First-principles data

crystal & symmetry & functional & energy of formation [eV/atom] \\
\hline
Ti$_2$WMoSe$_8$ & No. 8 & rVV10 & -0.68 \\